First-principles data

A P dopant on a S site (P<sub>S</sub>) in Pt1 S2 Se2 Ti1 in P-3m1 (1 of 8 replaced) was studied in GFN1-xTB (tight binding) (remark: doubtful: it relaxed to a cell whose proportions differ from the given one's by over 8%), where its electronic density of states near the Fermi level (within about 0.4 eV) equals 0.974 states/eV per atom.